Compound  Functional  Remark  Schottky barrier Φ_p [eV]
crystalline Nb3W on a HfSiO4 substrate, interfacial oxygen 7 nm⁻²  r²SCAN with HSE06 band edges  a learned potential made the glass; doubtful  3.986
largely disordered CdHf on a HfO2 substrate, interfacial oxygen 2 nm⁻²  r²SCAN with HSE06 band edges  a learned potential made the glass; doubtful  4.361